Simulation summary

Formula & Space group & Method & Mean distance from the Ag site to its 6 nearest neighbours [Å] \\
\hline
monoclinic Rb$_{2}$AgInI$_{4}$ (rubidium silver indium iodide) & P2/m & r2SCAN & 3.228 \\